According to DD-PBE0, sulfur incorporated on the tellurium sublattice in CdPbSeTe (space group No. 160) (sublattice concentration 1/7) has a theoretical widest gap near the Fermi level of 1.843 eV and a theoretical gap between filled and empty levels of 1.843 eV.
According to r2SCAN meta-GGA, neutral phosphorus on the antimony site in Al7P4Sb3 (space group No. 146) (42-atom supercell, referenced to the pure elements) has a formation energy of -0.9 eV.
According to SevenNet-l3i5 (machine-learned potential), Hf2Cr2C3 (space group No. 160) (remark: doubtful: it relaxed to a cell whose proportions differ from the given one's by over 8%) has an elastic constant C44 of 106.2 GPa and a Poisson's ratio (Hill average) of 0.326.
According to r2SCAN meta-GGA, silicon incorporated on the tungsten sublattice (site 2 of 2) in monoclinic WO3 (space group No. 14) (sublattice concentration 1/8) has a lattice constant a of 7.417 Å, a lattice constant b of 7.294 Å, a lattice constant c of 10.58 Å, a mean distance from the doped site to its 6 nearest neighbours of 1.779 Å and a change in volume per atom of -4.267 %.